Cs$_2$LiCo(CN)$_6$ [#225]
functional: r²SCAN+rVV10
enthalpy of formation: -0.27 eV/atom

AlO$_2$H [#166]
functional: GGA-PBE
enthalpy of formation: -2.26 eV/atom
expt.: AlO2H (boehmite, Cmcm): formation enthalpy = -990.4 kJ/mol (298.15 K)

MnNi3P [P4/nmm]
functional: r²SCAN+rVV10
enthalpy of formation: -0.36 eV/atom

LiZnVO4 [I-4]
functional: r²SCAN
enthalpy of formation: -2.27 eV/atom

Rb2TlBiS3 [P-1]
functional: r²SCAN+rVV10
enthalpy of formation: -0.87 eV/atom

Sc$_2$CI$_2$ [#72]
functional: r²SCAN+rVV10
enthalpy of formation: -0.96 eV/atom

hexagonal cesium trichlorovanadate(II) [#194]
functional: HSE
enthalpy of formation: -2.05 eV/atom

Tc3Ir [P63/mmc]
functional: r²SCAN
enthalpy of formation: -0.25 eV/atom